At the WC level, K2TaNbO6 (R3m) (external pressure of 4 GPa) (remark: doubtful) shows a hole effective mass (harmonic mean over directions) of 1.385 m_e.